First-principles data

At the MACE-MPA-0 (machine-learned potential) level, a neutral H interstitial in GeSi7 in R3m (32-atom cell, Ge-rich) shows an energy of formation of 0.97 eV.
According to PET-OMat-S (machine-learned potential), a neutral Cl vacancy in rock-salt AgCl in Fm-3m (32-atom cell, Ag-rich) has an energy of formation of 0.45 eV.
According to DFT (PBEsol), a neutral H interstitial in wurtzite CdSe in P63mc (36-atom cell, Se-rich) has an energy of formation of 1.63 eV.
At the DFT (PBEsol) level, neutral antisite Zn on the Mg sublattice (ZnMg) (site 3 of 3) in Mg₂ZnO₃ in P2/m, #10 (48-site supercell, all Δμ = 0 relative to the elemental phases) shows an energy of formation of 2.86 eV.
According to PBE+D3(BJ), a neutral H interstitial in BiInO3 in R32 (30-atom cell, from the pure elements) (remark: doubtful: it includes the strain energy of another functional's geometry) has an energy of formation of 1.38 eV.
According to SCAN, a neutral N monovacancy (VN) (next to 4 Hf and 2 Zr) in HfZrN₂ in P4/mmm, #123 (biaxially strained by -0.8% in the (001) plane, supercell of 32 atoms, pure-element chemical potentials) (remark: doubtful: it includes the strain energy of another functional's geometry) has an energy of formation of 3.57 eV.
At the DFT (PBEsol) level, neutral antisite Ru on the Al sublattice (RuAl) in TiRu₂Al in P4/mmm, #123 (32-site supercell, all Δμ = 0 relative to the elemental phases) shows an energy of formation of 2.48 eV.
At the DFT (PBEsol) level, a neutral Al monovacancy (VAl) in Li₂GaAlO₄ in C2/m, #12 (32-site supercell, all Δμ = 0 relative to the elemental phases) shows an energy of formation of 11.85 eV.
According to PBE+D3(BJ), a neutral Zn-on-Cd antisite (site 2 of 3) in Cd5ZnO6 in P-3m1 (36-atom cell, from the pure elements) (remark: doubtful: it includes the strain energy of another functional's geometry) has an energy of formation of -0.42 eV.
According to LAK, a neutral H interstitial in RuPdSi4 in R-3m (24-atom cell, from the pure elements) (remark: doubtful: it includes the strain energy of another functional's geometry) has an energy of formation of 0.11 eV.
According to PET-OMAD-S+D3(BJ) (machine-learned potential), a neutral Pb vacancy in PbTiO3 in P4mm (30-atom cell, from the pure elements) has an energy of formation of 4.72 eV.
At the optB88-vdW level, a neutral In interstitial in In5P3AsSb in Cm (30-atom cell, from the pure elements) (remark: doubtful: it includes the strain energy of another functional's geometry) shows an energy of formation of 2.19 eV.
According to DFT (PBE), a neutral In-on-Ta antisite in wolframite InTaO4 in P2/c (24-atom cell, from the pure elements) (remark: doubtful: it includes the strain energy of another functional's geometry) has an energy of formation of 9.31 eV.
At the PBE+D3(BJ) level, a neutral S monovacancy (VS) (site 2 of 3) in TiSnS₃Se in P3m1, #156 (24-site supercell, all Δμ = 0 relative to the elemental phases) shows an energy of formation of 3.02 eV.
At the r2SCAN meta-GGA level, a neutral O monovacancy (VO) (site 2 of 8) in Zn₂InAl₃O₈ in Cm, #8 (28-site supercell, all Δμ = 0 relative to the elemental phases) (remark: doubtful: it includes the strain energy of another functional's geometry) shows an energy of formation of 5.40 eV.
According to DFT-LDA, a neutral P vacancy (site 3 of 3) in Al4P3As in Cm (32-atom cell, from the pure elements) (remark: doubtful: it includes the strain energy of another functional's geometry) has an energy of formation of 4.24 eV.
At the PW91 level, neutral antisite Ni on the Sn sublattice (NiSn) in Ni₂AuSn in Fm-3m, #225 (32-site supercell, all Δμ = 0 relative to the elemental phases) shows an energy of formation of 1.24 eV.
At the PBE+D3(BJ) level, a neutral Pt vacancy (site 1 of 3) in Pt2SSe3 in P-3m1 (36-atom cell, from the pure elements) shows an energy of formation of 2.47 eV.
At the DFT (PBEsol) level, a neutral As monovacancy (VAs) in AlAs in Cmc2₁, #36 (-1% biaxial (10-10) strain, 32-atom supercell, Al-rich conditions) shows an energy of formation of 2.93 eV.
According to r²SCAN+rVV10, a neutral As monovacancy (VAs) (8-fold site) in RbZn₄As₃ in P4/mmm, #123 (32-site supercell, all Δμ = 0 relative to the elemental phases) (remark: doubtful: it includes the strain energy of another functional's geometry) has an energy of formation of 1.89 eV.
According to DFT (PBEsol), a neutral N monovacancy (VN) in WN in P3m1, #156 (36-site supercell, μ_N at the N-rich limit) has an energy of formation of 1.67 eV.
According to LAK, a neutral single vacancy (VMg) (site 1 of 2) in Mg in R-3m, #166 (27-site supercell, all Δμ = 0 relative to the elemental phases) (remark: doubtful: it includes the strain energy of another functional's geometry) has an energy of formation of 1.03 eV.
At the DFT (PBE) level, neutral interstitial Ta (Taᵢ) in TaC in P6₃/mmc, #194 (32-site supercell, μ_C at the C-rich limit) shows an energy of formation of 6.19 eV.
At the PBE+D3(BJ) level, a neutral S monovacancy (VS) in 1T-HfS₂ in P-3m1, #164 (27-site supercell, μ_Hf at the Hf-rich limit) shows an energy of formation of 1.44 eV.
At the SevenNet-l3i5 (machine-learned potential) level, a neutral Ta monovacancy (VTa) in TaSi₃C₄ in P3m1, #156 (32-site supercell, all Δμ = 0 relative to the elemental phases) shows an energy of formation of 4.32 eV.
According to DFT (PBE), a neutral Cd interstitial in CdAl2Se4 in Fd-3m (28-atom cell, from the pure elements) has an energy of formation of 2.37 eV.
At the MACE-MPA-0 (machine-learned potential) level, a neutral Ta vacancy in L12 TaCo3 in Pm-3m (32-atom cell, Co-rich) shows an energy of formation of 3.10 eV.
According to r2SCAN meta-GGA, a neutral Pt monovacancy (VPt) in Janus PtSSe in P3m1, #156 (27-site supercell, all Δμ = 0 relative to the elemental phases) (remark: doubtful: it includes the strain energy of another functional's geometry) has an energy of formation of 2.49 eV.
According to DFT (PBE), a neutral P monovacancy (VP) in Ca₄PBiO in I4mm, #107 (35-site supercell, all Δμ = 0 relative to the elemental phases) has an energy of formation of 4.01 eV.
According to DFT (PBEsol), a neutral N monovacancy (VN) (next to 1 Nb and 5 Ti) in Ti₄NbN₅ in C2/m, #12 (30-site supercell, all Δμ = 0 relative to the elemental phases) has an energy of formation of 2.67 eV.
At the revTPSS level, neutral interstitial P (Pᵢ) in GaAlPAs in R3m, #160 (28-site supercell, all Δμ = 0 relative to the elemental phases) (remark: doubtful: it includes the strain energy of another functional's geometry) shows an energy of formation of 2.82 eV.
According to r2SCAN meta-GGA, neutral O in an interstitial position (Oᵢ) in half-Heusler GdPtBi (24-site supercell, all Δμ = 0 relative to the elemental phases) has an energy of formation of -1.70 eV.